crystal; system; theory; remark; energy of mixing from C and Si as such sheets [meV/atom]
Si3C5; 2D form; DFT-PBE; doubtful: the cell and its end members may not have kept one structure; 276.0